Q: What does DFT-HSE06 give for Ag3PO4 in P-3m1, #164 (under uniaxial strain of +0.5% in the [11-20] direction)?
A: The mean transverse normal strain is -0.242 %.